Computed values

Compound, Space group, Case, Functional, Remark, Result
Y8FeSb3Se4, R-3m, -, SG4, -, theoretical bandgap energy 0.00 eV
La₃Te₂S, "P-3m1, No. 164", "bromine incorporated on the tellurium sublattice (BrTe), on 1 of 8 sublattice sites", DFT-PBEsol, -, energy of substitution 0.17 eV
InAlTeS2, Cm, -, rVV10, -, average electron effective mass 0.15 m_e
MgAg2GeS4, Pmn21, "Sb substituting for Ge, 1 in 4", DFT (r2SCAN), -, a-axis lattice constant 7.823 angstrom; lattice constant b 7.103 angstrom; lattice constant c 6.594 angstrom; mean dopant–neighbour distance over the 4 closest atoms 2.500 angstrom; relative change in volume per atom 2.418 %
calcium niobium oxide (CaNbO₃), "R3c, No. 161", "(11-20)-oriented surface, t_film = 11.1 Å", r²SCAN+D3(BJ)-ATM, -, density of states N(E) averaged over approximately E_F ± 0.2 eV 0.322 states/eV per atom
intermetallic CoNi₃Cu₂, "P4mm, No. 99", -, r²SCAN+rVV10, doubtful: it includes the strain energy of another functional's geometry, formation energy 0.06 eV per atom
B2 PdAl, "Pm-3m, No. 221", "copper incorporated on the aluminum sublattice (CuAl), on 1 of 16 sublattice sites", hybrid DFT (HSE06), doubtful, energy of substitution 0.79 eV
Mg3Rh3In, R-3m, "neutral In interstitial, 28-atom cell, from the pure elements", TPSS, doubtful: it includes the strain energy of another functional's geometry, defect formation enthalpy ΔH_f -1.01 eV